First-principles data

According to r2SCAN+rVV10, the reaction Zn-O + CH3OH → Zn-OCH3 + H-O of one molecule with one Zn-O bond in InGaZnO4 in non-crystalline form (product, at a typical 2.01 Å Zn–O bond, attacked Zn bonded to 4 O, leaving O to 2 Zn and 2 In at 107°, 118° and 127° to the bond) (remark: a learned potential made the glass; other bonds change too; the molecule falls apart with no barrier) has a distance between the attacked Zn and the leaving O of 3.46 angstrom, a Zn(attacked)–O(molecule) distance of 2.22 angstrom, an O(molecule)–H(transferred) distance of 3.12 angstrom and a distance between the leaving O and the transferred H of 0.98 angstrom.
According to hybrid DFT (HSE06), N replacing O complexed with Sn replacing Hf in monoclinic hafnium oxide (space group P2_1/c, No. 14) (charge +2, spin 1/2, on the O site with 3 Hf at a mean 2.08 Å, about C1 symmetry, nucleus: Sn with 6 O at 2.01 to 2.21 Å, part of the defect, 3.15 Å from the atom with the most spin) (remark: the isotropic part lacks core polarization) has a principal ¹¹⁹Sn hyperfine coupling constant of smallest magnitude of 0.11 MHz, a principal ¹¹⁹Sn hyperfine coupling constant of intermediate magnitude of -0.11 MHz and an A(¹¹⁹Sn) principal value (largest in magnitude) of -2.57 MHz.
According to RPBE on rescaled r2SCAN geometries, a free-standing 0.83 nm diameter [2-1-10] nanowire of TaSi2 (space group P6222) (18 atoms per repeat, as Ta6Si12) (remark: this method missed its lab check on elements' work functions; partly reconstructed from the ideal cut) has a work function of 4.49 eV.
According to r2SCAN with semicore states, an O atom (bonded to 3 Ga at 1.85 to 1.95 Å) in a-In-Ga-O (cation ratio In:Ga = 1:2) (melt-quench model no. 3, without defects) (remark: such values missed their lab check; a learned potential made the glass) has a ¹⁷O quadrupole coupling C_Q (eQV_zz/h) of 6.02 MHz.
According to HSE06 ΔSCF on r2SCAN+rVV10 geometries, an N atom (in C9H17N2Zr; bonded to 2 C and Zr, and to Zn of the surface; one of 2 alike) of the adsorbed product of the step ZrCp(NMe2)3 → Zr(C5H5)(NMe2)2* + NMe2* on bare wurtzite ZnO(10-10) (coverage 0.75 per nm²) (remark: its lab check passed, but had no case like this; the product may have lower forms) has a N 1s BE (vs. E_vac of the adsorbate-free surface, one-point calibration to experiment) of 403.68 eV.
According to rev-vdW-DF2//r2SCAN+rVV10, the etch step (*O)3Si(OH) + HF(g) + NH3(g) → (*O)3SiF + H2O(g) + NH3(g) (HF replacing OH, with NH3 as the proton's relay) on OH-terminated a-SiO2, 4.1 OH/nm² (Si site with initial Si–O bond lengths of 1.60, 1.63, 1.64 and 1.64 Å, cell area 1.45 nm²) (remark: not checked against measurements; a proton is already shared or passed in the adsorbed state; one patch of a glass that a learned potential made; one site of one small amorphous model; the surface is metastable, as it has a lower form) has an initial-state coadsorption energy E_coads for both molecules (negative values indicate binding) of -1.82 eV.
According to optB86b-vdW, a 6-layer stack of BN in Ab Ca Ab Bc Ab Bc stacking (sites labeled bottom to top, uppercase for anions and lowercase for cations) (remark: not checked against measurements; this method probably binds layers somewhat too strongly) has a binding energy per interface between layers of 25.67 meV/Å².
According to r2SCAN molecular dynamics, the recoil ejection of Cl from the surface of clean Ge(100)-p(2×2) buckled-dimer surface after addition of 3.1 HCl per nm² (individual trajectory of chlorine recoiling perpendicularly outward from the very top of the slab, initial kinetic energy 4.051 eV, 1 Cl–Ge bond to the surface, 0 K, 1.28 nm² cell) has a backward pull on the Cl atom 13.11 fs into the trajectory of 2.24 eV/Å, a backward pull on the Cl atom 26.3 fs into the trajectory of 1.88 eV/Å, a backward pull on the Cl atom 41.7 fs into the trajectory of 1.40 eV/Å, a backward pull on the Cl atom 61.5 fs into the trajectory of 0.75 eV/Å and a backward pull on the Cl atom 87.9 fs into the trajectory of 0.34 eV/Å.
At the rev-vdW-DF2 level, the reaction NiCp(NO)* → Ni(cyclo[CCHCHCHCH])(NO)* + H* on Si-terminated NiSi2(111) precovered with 2.6 N(CH3)2 per nm² (surface cell area 1.15 nm²) (remark: this method missed its lab check on clean surfaces' barriers; the barrier may be too low, as DFT didn't follow the whole path; it binds differently on the clean surface) shows a transition-state energy relative to that on the clean surface, both referenced to the gas phase of 0.43 eV.
According to hybrid DFT (HSE06), Ca replacing Ga complexed with an O monovacancy in beta-gallium oxide (space group C2/m, No. 12) (mean bond lengths 1.84 Å to the 4 O neighbours of the Ga site and 1.91 Å to the 3 Ga neighbours of the O site, net magnetization 2 μB at charge +3 and 1 μB at charge +2) (remark: such values missed their lab check) has a 1D effective phonon energy ħΩ, charge +3, +3/+2 CCD of 32 meV, an E_rel (q = +2, from the q = +3 geometry) of 1.29 eV, a dimensionless Huang–Rhys coupling constant S for the defect relaxing in charge state +2 from its charge +3 geometry of 31 and a 1D effective phonon energy ħΩ, charge +2, +3/+2 CCD of 37 meV.
At the DD-RSH-CAM level, F at an interstitial site in alpha-tin monoxide (remark: an unsure finite-size correction; a lower state may be missing; the host's gap may be too wide; this method missed its lab check) shows a transition level (+/-) above E_v of 0.42 eV.
According to DFT (r2SCAN), Br replacing O in tetragonal perovskite barium titanate (Wyckoff 1b site, 2-fold coordinated by Ti, mean neighbour distance 2.05 Å) (remark: the perfect host is probably unstable at 0 K) has a Bader charge on Br for defect charge state q = +1 of -0.63 e.
According to PBEsol (partly with r2SCAN force constants) + T-matrix, interstitial N in 4H-SiC (space group P63mc) (4H polytype, neutral, 1 unpaired electron) (remark: not checked against measurements; leaves out scattering by the defect's spin or reorientation; from a small supercell, whose images affect the defect strongly) has a lowest resonant phonon-scattering frequency, sharp or broad, from the scattering phase shifts of 5.4 THz.
At the rev-vdW-DF2//r2SCAN+rVV10 level, the reaction Hf(NMe2)4* → Hf vacancy + Hf(NMe2)4(g) at a top Hf atom (originally bonded to 6 F) on amorphous HfOF2 (a-HfOF2) (1.39 nm² surface cell) (remark: not checked against measurements; one site of one small amorphous model) shows an energy change on desorption of the etch product of 2.50 eV.
According to hybrid DFT (HSE06), a Ga vacancy near the interface of SiO2 on GaN(1-100) (0.6 Å into the GaN from interface 2, at a site bonded to 3 N + 1 O, Fermi level at the VBM of GaN, against α-Ga) (remark: one site in one model; includes a wider rearrangement of the stack; not converged with the cell's size; a hybrid's energy for a metal is a doubtful reference; not checked against measurements) has a formation energy (q = +3) of 1.29 eV, a formation energy (q = 0) of 5.50 eV and a formation energy (q = -1) of 8.87 eV.
According to ωB97M-V//ωB97X-D3(BJ), CoH(PF3)3 + NH3 → CoH2(NH2)(PF3)3 (gas phase, oxidative addition) (remark: this method missed its lab check on transition metals' reaction enthalpies; a species has a lower, rearranged form; the path may end in a higher isomer of the product; a species is a high-lying quintet, not what would really form) has an enthalpy change of the reaction at 298 K of 298.2 kJ/mol, a reaction free energy ΔG at 100 °C and 1 bar of 340.3 kJ/mol, a reaction free energy ΔG at 200 °C and 1 bar of 352.1 kJ/mol, a reaction free energy ΔG at 300 °C and 1 bar of 363.6 kJ/mol and a reaction free energy ΔG at 400 °C and 1 bar of 374.9 kJ/mol.
According to RPBE on rescaled r2SCAN geometries, the C-F pair (interstitial C and F off-centre on a vacant Mo site) in Mo (space group Im-3m) (108-site supercell) (remark: not checked against measurements; may include binding to the vacancy beside F; the interaction reaches far, so further shells and periodic images may matter) has an E_b of the most stable configuration found (E_b > 0 for attraction) of 1.336 eV.
According to HSE06 on r2SCAN geometries, an O atom (bonded to 2 Ga and 1 Zn; 3.09 Å from the defect) at an O vacancy holding one H (charge +1; as H on metal; the missing O was bonded to 1 In, 1 Ga and 1 Zn; nearest metals Ga at 1.9 Å, In at 2.2 Å, Zn at 2.2 Å, Ga at 3.4 Å and Ga at 3.6 Å) in amorphous indium gallium zinc oxide with an atomic ratio of In:Ga:Zn = 1:4:1 (remark: such values missed their lab check; a learned potential made the glass) has a ¹⁷O quadrupole coupling C_Q (eQV_zz/h) of 6.13 MHz.
According to r2SCAN+rVV10, W_2 cluster on the clean m-ZrO2(-111) surface (most stable cluster geometry obtained, surface reaction not included) (remark: this method missed its lab check; rests on an intact structure that is metastable against reacting with the surface) has an average adatom–adatom binding energy per atom of the cluster, isolated-adatom reference (positive = attractive) of 1.48 eV, a single-atom removal energy, referenced to an isolated adatom on the surface of 2.97 eV, an E_f/atom, referenced to the bulk metal of 4.42 eV and a per-atom atomization energy of the supported cluster, to free atoms and the bare surface of 3.93 eV.
According to DFT (PBEsol), a single Co adatom at a close-packed step on vicinal Pt(100) (remark: the same calculation in r2SCAN+rVV10 missed its lab check on metal adatoms) has an E_ad at the lower side of the step edge (isolated-atom reference, negative = stable) of -5.501 eV.
According to rev-vdW-DF2, a bilayer of GaSe-type GaInS2 (S-Ga-In-S from the bottom) on GaSe midway between AbbA BaaB and AbbA CbbC stacking (stacking order: bottom → top, anions: uppercase, in-plane lattices: strained to match) (remark: not checked against measurements) has an electrostatic potential step Δφ across the slab (vacuum above minus below) of -336.3 mV.
At the HISS level, C on N's site next to a vacancy of Al in wurtzite AlN (space group P63mc) (net spin 0 μB at charge 0 and 1 μB at charge -1, in a metastable form at charge -1) (remark: it has rearranged away from the named sites; one charge is never the lowest (negative U); the same atoms are lower as another defect; such values missed their lab check) shows a PL band width W(0 K) for electron capture by the 0 state of 0.65 eV and an emission FWHM at 0 K for hole capture in charge state -1 of 0.68 eV.
According to ωB97M-V//r2SCAN+rVV10, the reaction Zr* + 4 F* + 4 SiI4(g) → ZrI4(g) + 4 SiFI3(g) at the added Zr atom (originally bonded to 6 F) on β-ZrF4(100) with one added ZrF4 unit (1.54 nm² cell) (remark: r2SCAN+rVV10 missed its lab check on which materials etch) has an overall reaction energy per removed atom of 1.13 eV.
According to hybrid DFT (HSE06), S replacing O in ordered Hf0.5Zr0.5O2 (space group Pc, No. 7) (O site, CN = 1 Hf + 2 Zr, ⟨d⟩ = 2.11 Å, M = 0 μB (q = 0) and 1 μB (q = -1), metastable geometry for q = 0) (remark: the host also self-traps holes; such energies were too low in their lab check) has a vertical transition energy for radiative hole capture, initial charge state -1 of 4.41 eV.